gas-phase dissociative ionization e⁻ + GeCl3(NEt2) → GeCl2(NEt2)⁺ + Cl + 2 e⁻ by r2SCAN-D4//ωB97X-D3(BJ) (remark: not checked against measurements) => 0 K thermochemical threshold energy 10.94 eV